Simulation summary

According to CCSD(T)//ωB97X-D3(BJ), gaseous GaCl2 (name: gallium dichloride) (remark: not checked against measurements) has a vertical ionization energy of 9.28 eV, an adiabatic ionization energy of 8.12 eV, a vertical electron affinity of 2.49 eV, an adiabatic electron affinity of 3.10 eV and an anion vertical detachment energy of 3.72 eV.
At the CCSD(T)//ωB97X-D3(BJ) level, gaseous P(OMe) (name: methoxophosphorus) (remark: not checked against measurements) shows a vertical ionization energy of 8.23 eV, an adiabatic ionization energy of 7.92 eV, a vertical electron affinity of 0.53 eV, an adiabatic electron affinity of 0.66 eV and an anion vertical detachment energy of 0.74 eV.
At the r2SCAN-D4//ωB97X-D3(BJ) level, gaseous ZnMe(NEt2) (name: (diethylamido)(methyl)zinc) (remark: not checked against measurements) shows a vertical ionization energy of 7.18 eV and an adiabatic ionization energy of 7.00 eV.
At the r2SCAN-D4//ωB97X-D3(BJ) level, gaseous SiF2(NH3) (name: amminedifluorosilicon) (remark: not checked against measurements) shows a vertical ionization energy of 8.49 eV and an adiabatic ionization energy of 7.73 eV.
According to PBE0-D3(BJ)//ωB97X-D3(BJ), gaseous Mo(NtBu)2(NMe2)2 (name: bis(tert-butylimido)bis(dimethylamido)molybdenum) (remark: not checked against measurements) has a vertical ionization energy of 6.76 eV, an adiabatic ionization energy of 6.72 eV, an adiabatic electron affinity of 0.36 eV and an anion vertical detachment energy of 1.30 eV.
At the B2GP-PLYP-D3(BJ)//ωB97X-D3(BJ) level, gaseous As(SiH3)2 (name: bis(silyl)arsenic) (remark: not checked against measurements) shows a vertical ionization energy of 8.79 eV, an adiabatic ionization energy (the cation is rearranged) of 7.90 eV, a vertical electron affinity of 1.89 eV, an adiabatic electron affinity of 2.11 eV and an anion vertical detachment energy of 2.33 eV.
According to r2SCAN-D4//ωB97X-D3(BJ), gaseous SeOF4 (name: tetrafluorooxoselenium) (remark: not checked against measurements) has a vertical ionization energy of 12.86 eV, an adiabatic ionization energy of 11.99 eV, a vertical electron affinity of 1.60 eV and an anion vertical detachment energy of 5.12 eV.
At the B2GP-PLYP-D3(BJ)//ωB97X-D3(BJ) level, gaseous YS (name: yttrium monosulfide) (remark: not checked against measurements) shows a vertical ionization energy of 6.33 eV, an adiabatic ionization energy of 6.34 eV, a vertical electron affinity of 1.52 eV, an adiabatic electron affinity of 1.59 eV and an anion vertical detachment energy of 1.60 eV.
According to ωB97M-V//ωB97X-D3(BJ), gaseous MoOCl(OtBu) (name: (tert-butoxo)chlorooxomolybdenum) (remark: not checked against measurements) has a vertical ionization energy of 8.47 eV, an adiabatic ionization energy of 7.99 eV, a vertical electron affinity of 1.40 eV, an adiabatic electron affinity of 1.60 eV and an anion vertical detachment energy of 1.75 eV.
According to ωB97M-V//ωB97X-D3(BJ), gaseous COBr2 (name: carbonyl bromide) has a vertical ionization energy of 11.02 eV.
At the PBE0-D3(BJ)//ωB97X-D3(BJ) level, gaseous BMe(OH) (name: hydroxo(methyl)boron) (remark: not checked against measurements) shows a vertical ionization energy of 7.82 eV, an adiabatic ionization energy of 6.26 eV, an adiabatic electron affinity of -0.01 eV and an anion vertical detachment energy of 0.25 eV.
According to PBE0-D3(BJ)//ωB97X-D3(BJ), gaseous Te(NMe2) (name: (dimethylamido)tellurium) (remark: not checked against measurements) has a vertical ionization energy of 7.47 eV, an adiabatic ionization energy of 7.49 eV, a vertical electron affinity of 1.10 eV, an adiabatic electron affinity of 1.53 eV and an anion vertical detachment energy of 1.72 eV.